{"compound": "SnGe₂O₆", "space_group": "C2/c, no. 15", "method": "GW (G0W0 from r2SCAN)", "theoretical band-gap energy [eV]": 5.16}